We ran r2SCAN meta-GGA on F on O's site next to N on O's site in InGaZnO4 [P2/m] (Ga and Zn ordered in rows, charge 0, on the O site with 2 Ga at 1.88 to 2.15 Å and 2 Zn at 1.97 Å and the O site with 2 Ga at 1.89 to 1.90 Å and 2 Zn at 1.99 to 2.34 Å) (remark: such values missed their lab check, which had only other elements) and found that its initial-state chemical shift of the indium 3d binding energy for one atom 4.1 Å from the centre of the defect, referenced to the perfect lattice is 0.05 eV. We ran PBEsol ΔSCF on r2SCAN+rVV10 geometries on an N atom (in C11H25HfN3; bonded to 2 C and Hf) of reacted HfCp(NMe2)3 (turned into C11H25HfN3 (with H2 from the slab, on O)) on α-quartz SiO2(0001) with 9.7 geminal silanols per nm² (coverage 0.70 per nm²) (remark: not checked against measurements; other products may be lower) and found that its nitrogen 1s binding energy relative to that of N bonded to 2 C and one Hf in cyclopentadienyl tris(dimethylamino)hafnium vapour is 0.93 eV.